Calculations on an O atom (bonded to 1 In, 1 Ga and 1 Zn at 1.80 to 2.17 Å) (the lower in coupling of 2 such) in amorphous InGaZnO4 of low density (5.24 g/cm³) (defect-free, quenched sample 6) with r2SCAN (remark: such values missed their lab check; a learned potential made the glass; the sign means little, as η is near 1) yield a quadrupole coupling C_Q of ¹⁷O of 4.34 MHz and a field-gradient asymmetry η of 0.96.